{"compound": "tetragonal Rh2LaGe2", "space_group": "I4/mmm, No. 139", "system": "r2SCAN structure", "method": "LAK + Boltzmann transport with a constant mean free path", "remark": "the same calculation in r2SCAN missed its lab check; so anisotropic that a polycrystal's value can lie far from the mean", "Hall carrier density at 295 K from the absolute value of the average Hall coefficient [×10²² cm⁻³]": 10.6, "Hall mobility per nm of mean free path at 295 K [cm²/Vs]": 0.350}
{"compound": "ZrCuSiP", "space_group": "P4/nmm", "system": "r2SCAN structure", "method": "HSE06 + Boltzmann transport with a constant mean free path", "remark": "the same calculation in r2SCAN missed its lab check; so anisotropic that a polycrystal's value can lie far from the mean", "Hall carrier density at 295 K from the absolute value of the average Hall coefficient [×10²² cm⁻³]": 0.674, "Hall mobility per nm of mean free path at 295 K [cm²/Vs]": 2.77}
{"compound": "tetragonal Rh5Mg2GeB2", "space_group": "P4/mbm, No. 127", "system": "r2SCAN structure", "method": "r²SCAN + Boltzmann transport with a constant mean free path", "remark": "this method missed its lab check", "Hall carrier density at 295 K from the absolute value of the average Hall coefficient [×10²² cm⁻³]": 0.569, "Hall mobility per nm of mean free path at 295 K [cm²/Vs]": 3.71}
{"compound": "Hf2Ag", "space_group": "I4/mmm", "system": "r2SCAN structure", "method": "r²SCAN with spin–orbit coupling + Boltzmann transport with a constant mean free path", "remark": "the same calculation in r2SCAN missed its lab check", "Hall carrier density at 295 K from the absolute value of the average Hall coefficient [×10²² cm⁻³]": 1.24, "Hall mobility per nm of mean free path at 295 K [cm²/Vs]": 2.35}